Computed values

* Ba₂Al₂P₂O [I4/mmm]: HSE06 calculated bandgap 0.0 eV
* Sc₂InS [R3̄m]: MGGAC calculated bandgap 0.0 eV
* C₃₆H₂₂Br₃N₁₀ [P1̄]: HISS calculated bandgap 0.5 eV
* Ga₂Al₃AsSb₄ [Cm], +2% [010] uniaxial strain: HLE17 calculated bandgap 0.6 eV
* MgZrPdHg [F4̄3m]: HSE06 calculated bandgap 0.0 eV
* CaB₂O₄ [I4/m]: r2SCAN0 calculated bandgap 8.4 eV
* LaY₂B₆ [R3̄m], +3% biaxial (0001) strain at constant perpendicular cell length: HSE06 calculated bandgap 0.0 eV
* Zr₃TiO₈ [I4̄2m]: GW (G0W0@r2SCAN) calculated bandgap 5.4 eV
* AgSe₂O₅ [C2/c]: M06-SX calculated bandgap 0.0 eV
* Al₇As₃Bi₄ [R3m], cell parameters taken from Al₇As₃Sb₄: HSE06 calculated bandgap 0.4 eV
* ZrTiSe₄ [P2/m], -2% [010] uniaxial strain: r2SCAN+D3(BJ) calculated bandgap 0.0 eV
* H-type La₂Si₂O₇, -0.75% [010] uniaxial strain: HSE06 calculated bandgap 6.9 eV
* Al₂TiO₅ [Pnnm], +3% biaxial (010) strain at constant perpendicular cell length: HSE06 calculated bandgap 5.5 eV
* K2VCl3F [Immm], no spin: r²SCAN calculated bandgap 0.0 eV
* Ge₂Se₃ [Pnma]: HSE06 calculated bandgap 0.4 eV; vs observed: Ge2Se3 (amorphous): optical gap 1.8 eV
* MnCo₂InN [P4/mmm], +0.8% [001] uniaxial strain: HSE06 calculated bandgap 0.0 eV